{"compound": "gaseous MgCpH", "system": "name: (cyclopentadienyl)hydridomagnesium", "method": "binary-encounter-Bethe (BEB) theory on G0W0 levels//ωB97X-D3(BJ)", "remark": "not checked against measurements", "total ionisation cross section σ_ion for 70 eV electrons [Å²]": 15.0, "total ionisation cross section σ_ion for 100 eV electrons [Å²]": 14.2, "total ionisation cross section σ_ion for 200 eV electrons [Å²]": 10.9, "total ionisation cross section σ_ion for 500 eV electrons [Å²]": 6.26, "total ionisation cross section σ_ion for 1000 eV electrons [Å²]": 3.76}
{"compound": "SiGe (F-43m) with Be on 3.12% of the Ge sites (7.3×10²⁰ cm⁻³)", "system": "ordered alloy, periodic array of neutral dopants, at the undoped r2SCAN lattice, no spin-orbit coupling", "method": "LAK on r2SCAN geometries", "remark": "not checked against measurements", "ratio of doped to pristine band group velocity at the Fermi level, with supercell folding corrected for": 0.98, "spectral weight of the unfolded band at the Fermi surface [%]": 84, "Be contribution to the band at the Fermi level [%]": 5.3, "wavefunction weight of the undoped band on the replaced atom at kF [%]": 1.8}
{"compound": "arsenic dangling bond backed by one indium and two gallium atoms in the vicinity of the Al₂O₃/In₀.₅Ga₀.₅As(110) interface", "system": "1.0 Å into the In0.5Ga0.5As from interface 1, the upper (110) face of In0.5Ga0.5As against Al2O3, total charge 0, reaction: among the atoms of As• + HF, a step that breaks As-H and forms As-H", "method": "HISS", "remark": "one path at one site in one model; a more direct path may be much lower; not checked against measurements", "reverse barrier [eV]": 2.42}
{"compound": "alpha-GaN", "system": "W substitutional on Ga, charge +2, spin 1/2, about Cs symmetry, nucleus: Ga with 4 N at 1.93 to 2.03 Å, 3.28 Å from the atom with the most spin", "method": "PBEsol on HSE06 geometries", "CQ(⁶⁹Ga) [MHz]": 23.2, "atomic spin population (Voronoi partitioning) [electrons]": 0.019}
{"compound": "amorphous InGaZnO_x (In/Ga/Zn molar ratio 3/2/1)", "system": "In atom (bonded to 6 O; 3.94 Å from the defect) at interstitial H (charge -1; as a hydroxyl; nearest metals Ga at 2.3 Å, Ga at 2.5 Å, In at 2.6 Å, In at 3.1 Å and In at 3.2 Å)", "method": "LAK on r2SCAN geometries", "remark": "such values missed their lab check, which had only other elements; a learned potential made the glass; metals trap two of the electrons, and in HSE06 such forms are almost never as stable as charge +1; includes a lasting rearrangement of the glass", "¹¹⁵In NMR quadrupolar coupling parameter C_Q [MHz]": -184}
{"compound": "MgSiO₃ glass", "system": "reaction Si-O + HBr → Si-Br + H-O of one molecule with one Si-O bond, search over bonds of this kind, lowest result", "method": "r2SCAN+rVV10", "remark": "this method missed its lab check on reaction energies; a learned potential made the glass; the search is unsure in glasses with a metal; the attacked bond doesn't fully break", "net reaction energy E_rxn (reference: molecule in vacuum and empty glass matrix, negative values favorable) [eV]": 0.47}
{"compound": "pristine Ru(10-10)", "system": "ordered monolayer of the phosphonic acid C12H27O3P (R-PO(OH)2 → RPO3H* + ½ H2, R = dodecyl)", "method": "BEEF-vdW on rev-vdW-DF2 geometries", "remark": "not checked against measurements; a small difference, which magnifies errors", "reaction energy ΔEr per molecule inserted into the monolayer (from 3.49 to 4.36 molecules/nm², negative if downhill) [eV]": -3.3}
{"compound": "gaseous VH(N(CH3)2)3", "method": "ωB97X-D3(BJ)", "molecular dipole moment [D]": 2.01}
{"compound": "baddeleyite-type HfO₂", "system": "S substitutional on O next to a Si substitutional on Hf, charge -1, spin 1/2, on the O site with 4 Hf at a mean 2.20 Å, about C1 symmetry, nucleus: O with 1 Si at 1.66 Å and 2 Hf at 2.10 to 2.19 Å, 1.66 Å from the atom with the most spin", "method": "HSE06 hybrid DFT", "remark": "this charge is never the stable one", "p-projected spin magnetization within the atom's PAW sphere [electrons]": 0.018}
{"compound": "hydroxylated β-Ga2O3(010), with 5.8 terminal OH and 5.8 bridging OH per nm²", "system": "F atom (in F6Mo; bonded to Mo, and to Ga of the surface; accepting an H bond from O; one of 2 alike) of reacted MoF6 (split into F5MoO (with O from the slab, on Ga) and F (on Ga)), coverage 0.73 per nm²", "method": "PBEsol ΔSCF on r2SCAN+rVV10 geometries", "remark": "its lab check passed, but had no case like this; other products may be lower", "binding energy Eb of the fluorine 1s level with respect to the vacuum level of the surface without adsorbates (calibrated to one measured line) [eV]": 689.66}
{"compound": "reaction intermediate for cleavage of the Si–Ge bond in SiH₂(GeH₃)-GeH₃ (SiGe cluster model) by HF in aqueous solution", "system": "1 further explicit water, etchant at 1 mol/L, associative path; at this point: adduct", "method": "ωB97M-V/SMD//B3LYP-D4", "Wiberg bond order between the central Si and the leaving Ge": 0.62, "intrinsic atomic orbital partial charge on the central silicon atom [e]": 0.72, "IAO charge q(Ge) of the leaving atom [e]": -0.03, "Wiberg bond index of the newly formed Si–F bond": 0.40}
{"compound": "bare Co(0001)", "system": "ordered monolayer of the phosphonic acid C18H39O3P (R-PO(OH)2 → RPO3* + H2, R = octadecyl), 4.76 molecules per nm², 1 per cell", "method": "optB88-vdW on rev-vdW-DF2 geometries", "remark": "not checked against measurements", "reaction energy per molecule relative to the uncoated surface and gas-phase molecules (negative = favorable) [eV]": -3.65}
{"compound": "surface reaction Al(CH₃)(ads) + H(ads) → Al(ads) + CH₄(ads) on Al/Ru-terminated RuAl(110)", "method": "RPBE//rev-vdW-DF2", "activation energy Ea (reference: reactants adsorbed separately) [eV]": 1.94}
{"compound": "amorphous InGaO_x (In/Ga = 3/1)", "system": "Ga atom (bonded to 4 O; 3.24 Å from the defect) at interstitial H (charge -1; as H on metal; nearest metals Ga at 1.6 Å, Ga at 2.9 Å, In at 2.9 Å, In at 3.0 Å and Ga at 3.2 Å)", "method": "LAK on r2SCAN geometries", "remark": "such values missed their lab check; a learned potential made the glass; usually not the lowest form at this charge", "C_Q(⁷¹Ga) [MHz]": 11.8}
{"compound": "the reaction Ru(CO)2* → Ru(CO)* + CO* on Ru/Si-terminated CsCl-type RuSi(110) precovered with 8.2 SiCl per nm²", "system": "0.97 nm² cell", "method": "harmonic transition-state theory on optB88-vdW//rev-vdW-DF2", "remark": "the same calculation in rev-vdW-DF2 missed its lab check on clean surfaces' barriers; the surface itself rearranges; the layer rearranges into a higher form than its reference, and a lower one may exist; the layer has a lower arrangement that the search missed; the barrier may be too high, as the path starts above the reactants' lowest state; the search may have missed a lower arrangement of the layer; the layer is metastable; no saddle was found on the path", "log10(k1/s⁻¹), forward step, T = 200 °C": 1.5, "log10(k1/s⁻¹), forward step, T = 300 °C": 3.5, "log10(k1/s⁻¹), forward step, T = 400 °C": 5.0}
{"compound": "MoSi2", "space_group": "I4/mmm", "system": "dissolved V, rich limits set by the pure elements or spontaneous vacancies, ignoring other compounds", "method": "optB86b-vdW on r2SCAN geometries", "remark": "not checked against measurements; may not be converged with the cell's size; this route is in doubt", "Q_int (equilibrium, Mo-rich, from the most stable site) [eV]": 6.23, "Q_int (equilibrium, Si-rich, from the most stable site) [eV]": 7.61}